{"formula": "adsorbed NH₂ on the (211) surface of rhodium", "case": "in-plane cell area 1.07 nm²", "xc": "RPBE//rev-vdW-DF2", "remark": "the surface itself rearranges; lies above a mixture of thinner and denser layers in rev-vdW-DF2", "E_f per adsorbate at 13.1 nm⁻² (average, referenced to NH₃(g) and H₂(g)) [eV]": 0.66}
{"formula": "aqueous conversion of [MoO2(C2O4)2]²⁻ (distorted octahedral, singlet, ligand bound by 4 carboxyl O) to [MoO2(C2HO4)(C2O4)(OH)]²⁻ (octahedral, singlet, ligand bound by 3 carboxyl O, protonated at carboxyl O)", "case": "balanced by liquid water; ligand, in any protonation state: oxalate", "xc": "LC-ωPBE-D3(BJ)/SMD//B3LYP-D4 with no outer waters", "remark": "not checked against measurements", "standard Gibbs energy difference (products − reactants) at 25 °C [kJ/mol]": 27.5}